DFT results

At the rigid-ion Morse (force field) level, Sn₃TiO₈ in P3m1 shows a volume of 27.5 Å³/atom.
At the PBE level, Zn₃Ag in P6̄m2 shows a volume of 15.7 Å³/atom.